At the PBE+SOC level, PtPdGeSi(100) surface in #31 (7.2 Å thick) shows a WF of 4.66 eV.